Computed values

Calculations on a (001) slab of orthorhombic perovskite ScVO₃ (10.0 Å slab) with HSE06 yield a conduction band minimum below the vacuum level of 2.64 eV.
Calculations on a (112̄0) slab of ordered BaS₀.₂₅Se₀.₇₅ in R3̄m (9.2 Å slab) with r²SCAN+D4 yield a conduction band minimum below the vacuum level of 1.71 eV.
With rVV10, we obtain for a sheet of PoSbBr in P3m1 (1 layer) (remark: doubtful) a conduction band minimum below the vacuum level of 5.39 eV.
Calculations on a (100) slab of Ca₂ZrO₄ (calcium zirconium oxide) in Pbam (5.7 Å slab) with r²SCAN+D3(BJ)-ATM yield a conduction band minimum below the vacuum level of 2.87 eV.
Calculations on neutral V_Se (3-fold site) in a sheet of ScSe₂ (scandium selenide) (simulation box of 36 atoms) with HISS yield a conduction band minimum below the vacuum level of 3.97 eV.
Calculations on a free-standing 2D crystal of InSbSe₃ with HSE06 (remark: doubtful) yield a conduction band minimum below the vacuum level of 4.49 eV.
Calculations on N_O in a sheet of CdSn₂O₂Br₂ (10% N substitution) with HSE06 yield a conduction band minimum below the vacuum level of 5.30 eV.
With LDA, we obtain for a (112̄0) slab of Cs₂Rb₂HgBi₂ intermetallic in R3̄m (12.7 Å slab) a conduction band minimum below the vacuum level of 2.56 eV.
With r²SCAN+rVV10, we obtain for a (100) slab of orthorhombic inverse perovskite Sr₃SiO (7.1 Å slab) a conduction band minimum below the vacuum level of 1.81 eV.
Calculations on a film, in (110) orientation, of iron tetraphosphide (FeP₄) (t ≈ 9 Å, outermost P atoms replaced with As) with LDA yield a conduction band minimum below the vacuum level of 4.50 eV.
Calculations on a (110) slab of Ag₂MnCr₂S₆ (silver manganese chromium sulfide) in C2/m (10.1 Å slab) with r2SCAN yield a conduction band minimum below the vacuum level of 4.86 eV.
With PBEsol+D3, we obtain for a (110) slab of NaAlSe₂ (sodium aluminum selenide) in I4̄2d (11.7 Å slab) a conduction band minimum below the vacuum level of 2.78 eV.
Calculations on the (11-20) surface of CuGePS in R3m (5.6 Å film) with HISS (remark: doubtful) yield a conduction band minimum below the vacuum level of 5.50 eV.
Calculations on the (001) surface of AuAlS2 in C2/c (14.6 Å film) with mTASK yield a conduction band minimum below the vacuum level of 2.93 eV.
With LDA, we obtain for a (100) slab of ordered Hg₀.₈Zn₀.₂S in I4̄m2 (8.1 Å slab) a conduction band minimum below the vacuum level of 4.98 eV.
Calculations on the (010) surface of Rb2PdO2 in Immm (6.1 Å film) with HSE06 yield a conduction band minimum below the vacuum level of 0.64 eV.